DFT results

RPBE at r²SCAN's lattice gives the (B_Si + F_i) complex in quartz (silicon dioxide) (#154) (charge state -1, C1 symmetry) a ⟨d(B–O)⟩ over 3 O neighbors of the defect B of 1.377 Å and a F-Si bond distance at the defect site of 1.654 Å.